Calculated properties

## reaction MoOCl4(g) + 2 NH3(g) → Mo(s) + N2(g) + 4 HCl(g) + H2O(g)
optB88-vdW//rev-vdW-DF2 results
remark: this method missed its lab check, putting depositions too far uphill
reaction energy (electronic): 2.70 eV
reaction free energy at 200 °C with each gas at 1 bar: 0.35 eV
reaction free energy at 300 °C with each gas at 1 bar: -0.05 eV
reaction free energy at 400 °C with each gas at 1 bar: -0.45 eV